Calculated properties

rigid-ion Morse (force field) predicts that the (100) surface plane of ordered Sn₀.₅Si₀.₅O₂ (P4̄2₁m) (slab thickness = 4.4 Å) has a γ_surf of 1.30 J/m2.